hexagonal TaN [#189], vacancy-assisted Ru migration, Ta-substitutional, in a pair with V_Ta, rich limits at Δμi = 0 or zero vacancy formation energy, whichever is reached first, without other compounds | r2SCAN (remark: this method missed its lab check; may not be converged with the cell's size; diffusion in real samples may be far faster) | activation energy for diffusion including vacancy formation in the tantalum-rich limit: 6.31 eV | activation energy for diffusion including vacancy formation in the nitrogen-rich limit: 3.61 eV
monoclinic HfO2 [#14], Cu interstitial defect next to substitutional Si on the Hf site, charge +1, atom: Si with 5 O at 1.67 to 1.89 Å and 1 Cu at 2.34 Å, part of the defect | r2SCAN | Si Bader charge q (ground state): 3.11 e
4-layer GaSe with AbbA CaaC AccA CaaC stacking, site order: bottom to top, uppercase = anion | rev-vdW-DF2 with spin-orbit coupling (remark: not checked against measurements) | valence band edge vs. the vacuum level above the top surface (at 0.11 of the way along Γ→K): -5.414 eV | fraction of the VBM probability density in layer 1 from the bottom: 17 % | fraction of the VBM probability density in layer 2 from the bottom: 36 % | fraction of the VBM probability density in layer 3 from the bottom: 33 % | fraction of the VBM probability density in layer 4 from the bottom: 13 % | zone-center conduction-band minimum (CBM) measured from the upper-surface vacuum level: -4.390 eV
amorphous In-Ga-Zn oxide (In:Ga:Zn = 3:1:1), O atom (bonded to 2 In, 1 Ga and 1 Zn; 2.56 Å from the defect) at an O vacancy holding one H (charge +1; as H on metal; the missing O was bonded to 2 In and 1 Ga; nearest metals Ga at 1.8 Å, In at 2.1 Å, In at 2.6 Å, In at 3.2 Å and In at 3.7 Å) | LAK on r2SCAN geometries (remark: such values missed their lab check; a learned potential made the glass) | NQCC C_Q for ¹⁷O: 2.24 MHz
amorphous indium gallium oxide with an atomic In:Ga ratio of 2:1, O atom (bonded to 3 In and 1 Ga; 3.77 Å from the defect) at an O vacancy holding one H (charge +1; as H on metal; the missing O was bonded to 2 In and 1 Ga; nearest metals In at 1.9 Å, Ga at 2.0 Å, In at 2.5 Å, In at 3.4 Å and In at 3.4 Å) | LAK on r2SCAN geometries (remark: such values missed their lab check; a learned potential made the glass) | NQCC C_Q for ¹⁷O: -1.98 MHz
α-quartz SiO2(0001) with 9.7 geminal silanols/nm² and 5.6 added HF/nm², one impact of a neutral 25 eV Ar atom, θ = 0°, aim point 0.1 Å from the topmost Si atom, impact parameters 0.63 Å to O at 3.1 Å above the top and 0.63 Å to H at 2.6 Å above the top, T = 0 K, depth positive below the host's topmost atom and negative above | r2SCAN molecular dynamics (remark: the total energy wasn't well conserved; one trajectory, not a mean) | ΔE_pot at 53.3 fs: 8.44 eV | ΔE_pot at 121.3 fs: 12.56 eV | ΔE_pot at 207.9 fs: 11.45 eV | ΔE_pot at 294.7 fs: 9.74 eV | ΔE_pot at 412 fs: 8.82 eV
amorphous In2O3 (a-In2O3), O atom (bonded to 4 In; 3.99 Å from the defect) (the higher in coupling of 2 such) at interstitial H (charge -1; as a hydroxyl; nearest metals In at 2.4 Å, In at 2.5 Å, In at 2.7 Å, In at 2.9 Å and In at 2.9 Å) | HSE06 on r2SCAN geometries (remark: such values missed their lab check; a learned potential made the glass; it may ionize in a larger cell; metals trap two of the electrons, and in HSE06 such forms are almost never as stable as charge +1; includes a lasting rearrangement of the glass) | NQCC C_Q for ¹⁷O: 3.45 MHz
rhombohedral ZnInGaO4 [#160], substitutional Nb on the Ga site, single-mode RTA at T = 300 K, ordered approximant, net defect charge +2 e, 1×10²⁶ defects/m³, e-ph scattering omitted | PBEsol (partly with r2SCAN force constants) + T-matrix and Boltzmann transport (remark: the same calculation in r2SCAN missed its lab check on dopants that give free carriers; the defect's scattering is probably a little low; the real, disordered material conducts heat much less well) | MFP at the 50% point of the phonon thermal conductivity accumulation function: 200 nm
amorphous indium gallium oxide with an atomic In:Ga ratio of 1:1, O atom (neighbours Ga at 1.83 Å (which has 5 O), Ga at 1.88 Å (5 O), Ga at 1.99 Å (6 O); 2.65 Å from the defect) at interstitial H (charge -1; as H on metal; nearest metals Ga at 1.5 Å, In at 2.3 Å, Ga at 3.2 Å, In at 3.3 Å and Ga at 3.3 Å) | r2SCAN ΔSCF (remark: not checked against measurements; a learned potential made the glass; usually not the lowest form at this charge; without the cell's charged background, about 0.2 eV higher per unit of positive charge) | O 1s BE shift vs. mean O BE of the defect-free film: 0.31 eV
baddeleyite (ZrO2), substitutional Nb on the Zr site next to substitutional C on the O site, charge -1, on the O site with 4 Zr at 2.15 to 2.27 Å, atom: O with 2 Zr at 2.02 to 2.04 Å and 1 Nb at 2.28 Å, 2.3 Å from the defect | HSE06 ΔSCF on r2SCAN geometries (remark: such values missed their lab check) | O 1s binding energy shift with respect to the corresponding site in the pristine bulk: -0.37 eV | O 1s core-level shift with respect to the site-averaged pristine bulk value: -0.62 eV
N_O in amorphous In-Zn oxide (In:Zn = 5:1), for EF at the conduction band minimum and ½N2 and ½O2 reservoirs, at the oxygen site formerly bound to indium at 2.04, 2.07 and 2.11 Å | HSE06 (relaxed in HSE06) (remark: a learned potential made the glass; not checked against measurements, and a related check on crystals missed; one site in one model; includes a lasting rearrangement of the glass) | defect formation energy, q = -1: 4.76 eV
reaction Ni(dmap)2* → Ni(CH3N(CH3)CH2C(CH3)O)(dmap)* + H* on Al/Ni-terminated NiAl(110) precovered with 21.9 Ni per nm², 1.64 nm² cell, dmap: 1-dimethylamino-2-propoxide | RPBE//rev-vdW-DF2 (remark: may include the slab's own magnetism; the clean surface was searched harder than the layer; it binds differently on the clean surface) | difference in gas-referenced transition-state energy between the covered and clean surfaces (covered − clean): -1.04 eV